Calculated properties

r²SCAN run on tetragonal AlNaSi [P4/nmm] finished: rigidity modulus = 28 GPa, elastic modulus = 68 GPa
r²SCAN run on MnSi2 [C2/m], (10-1) surface, no spin finished: surface formation energy = 2.06 J/m²
the study of a defect (r2SCAN+rVV10, against HSE06's band edges) run on orthorhombic AlNbK4As4 [I222], hydrogen in an interstitial position (H_i) finished: defect formation energy E_f (E_F at midgap, most favorable chemical potentials) = 1.56 eV
r²SCAN run on Zr12Ta5C16O2 [P-3m1], (0001) surface finished: work function = 5.33 eV
GGA-PBEsol run on KNb2O4 [Pmmn] finished: E_f = -2.48 eV per atom
HSE06 run on Ba16HgPt7O24 [P2/m], no spin finished: D_calc = 8.09 g/cc
r²SCAN run on hexagonal MgB [P6_3/mmc] finished: volume = 14.6 Å³/atom
the study of a defect (r2SCAN+rVV10, against HSE06's band edges) run on orthorhombic ordered AlSb0.75As0.25 [Pmn2_1], hydrogen in an interstitial position (H_i) finished: defect formation energy E_f (E_F at midgap, most favorable chemical potentials) = 1.48 eV
r2SCANh run on rhombohedral Ta2TiAsP6O24 [R3] finished: computed E_g^dir = 2.73 eV, computed band gap including spin-orbit coupling = 2.69 eV, D_calc = 3.81 g/cc, E_hull (compound itself excluded from the hull) = 15 meV atom⁻¹
r²SCAN run on sinhalite (MgAlO4B) finished: E_f = -3.01 eV per atom
r²SCAN run on orthorhombic MgAgPS4 [Pna2_1] finished: magnetic moment per atom = 0.00 μB/atom
r²SCAN run on Mn3Fe2 [R-3m] finished: rigidity modulus = 55 GPa, elastic modulus = 139 GPa
B3LYP run on Cu12SnSi5O18 [P1] finished: computed energy gap = 2.11 eV
r2SCAN+rVV10 run on trigonal Hf2B3Sb [P-3m1] finished: volume = 13.8 Å³/atom
the study of adsorption in HSE06+D4 (starting from r2SCAN's structures) run on Cu2WO4 [Cmc21], (100) surface finished: H2O adsorption energy (HSE06+D4) = -0.77 eV
HSE06 run on tetragonal USrBa2O6 [I4/mmm], spin-restricted finished: computed E_g^dir = 4.22 eV, D_calc = 6.54 g/cc